First-principles data

- ZrCl3 (space group P63/mcm): LAK local spin moment on Zr 0.21 μB